Crystal, System, Theory, Remark, Result
"H2S adsorbed on the hydroxylated (-111) surface of monoclinic HfO2 carrying 2.3 terminal OH, 2.3 bridging OH and 2.3 H2O per nm²", "non-dissociative adsorption, θ = 0.76 nm⁻²", HSE06-D3//r2SCAN+rVV10, "not checked against measurements; at best metastable, as a reacted form is lower in r2SCAN+rVV10", adsorption energy (negative if bound) -0.72 eV
GeCl4 on hydroxylated α-quartz SiO2(0001) with 9.7 geminal (Q2) silanols per nm², "non-dissociative adsorption, θ = 0.70 nm⁻²", r2SCAN+rVV10, this method missed its lab check, adsorption energy (negative if bound) -0.41 eV
"MeSO3H adsorbed on 4H-SiC(0001), with one OH on each top Si atom", "non-dissociative adsorption, θ = 1.02 nm⁻²", rev-vdW-DF2//r2SCAN+rVV10, not checked against measurements; an idealized termination, adsorption energy (negative if bound) -0.71 eV
next CH3 adsorbed on the (110) face of molybdenum with an existing adlayer of 5.3 CH3/nm², slab area 1.12 × 10⁻¹⁴ cm² per cell, optB88-vdW//rev-vdW-DF2, the same calculation in rev-vdW-DF2 missed its lab check on clean surfaces, adsorption energy E_ads (negative = bound) -1.95 eV; weakening of adsorption relative to the clean surface (positive if weaker) 0.63 eV